First-principles data

With HSE06+D3(BJ), we obtain for trigonal ordered Hf0.8Zr0.2S1.8Te0.2 (No. 156) ((0001) plane strained biaxially by +1%) a calculated band gap of 0.00 eV.
With DFT-HSE06, we obtain for Cd3Be2Se4Te (R3m) (+2% uniaxial strain along [0001]) a calculated band gap of 0.69 eV.
Calculations on orthorhombic CdZn5SiO8 (No. 71) with DFT-HSE06 yield a calculated band gap of 2.43 eV.
With DFT-HSE06, we obtain for half-Heusler TiPtGe (F-43m) (+1.2% shear strain between [001] and [110]) a calculated band gap of 1.60 eV.
Calculations on trigonal Bi2O3 (No. 159) ((0001) plane strained biaxially by -3.6%) with DSH yield a calculated band gap of 2.37 eV. As measured, Bi2O3 (phase not stated) has a band gap of 2.8 eV (n-type).
Calculations on Ag12NiIn3 (P4/mmm) (-1.2% uniaxial strain along [001]) with DFT-r2SCAN yield a calculated band gap of 0.00 eV.
With DFT-HSE06, we obtain for rhombohedral Ti2Nb3Ta2 (No. 166) a calculated band gap of 0.00 eV.
Calculations on rhombohedral NiNb7 (No. 166) (same cell size and shape as Nb7Pt) with vdW-DF2 yield a calculated band gap of 0.00 eV.